DFT results

Formula & Symmetry & System & Theory & Remark & Result \\
\hline
ScGe$_3$ & Cmcm & neutral Ge vacancy (VGe) (site 2 of 3), 32-atom cell & GGA-PBEsol & - & average DOS within approximately ±0.4 eV of the Fermi level 0.399 states/eV per atom \\
Li$_2$UN$_2$ & P-3m1 & (10-11) surface plane, 10.5 Å film & GGA-PBEsol & - & mean nearest-neighbour (NN) spacing 2.147 Å; distance between the top and bottom atomic planes of the slab 9.447 Å; shortest interatomic distance 2.073 Å \\
Mn$_4$Rh$_4$CoIr$_3$Si$_4$ & P-43m & - & PET-OMat-S (machine-learned potential) & - & E$_{form}$ -0.5 eV per atom \\
In$_2$AuCoSb$_2$ & - & slab model of the (11-20) surface, about 9 Å thick (on the ordered crystal's own axes), with Sn for the outermost In & HSE & - & computed bandgap energy 0.0 eV \\
HfSeTe & P-3m1 & nanosheet, 5 layers & r²SCAN+rVV10 & - & electron affinity χ 4.8 eV \\
cadmium metagermanate perovskite & Pnma & (001) surface plane, 10.5 Å film & HSE & - & valence band maximum below the vacuum level 7.5 eV \\
SrAgVO$_4$ & P2$_1$/m & Pb atom occupying an Ag lattice site ($\mathrm{Pb_{Ag}}$), 1 in 4 & HSE & doubtful: it includes the strain energy of another functional's geometry & substitution energy 0.2 eV \\
Ti$_3$W$_3$Al$_2$ & R32 & (10-10) surface plane, 8.2 Å film & HSEsol & - & average DOS within approximately ±0.2 eV of the Fermi level 0.594 states/eV per atom \\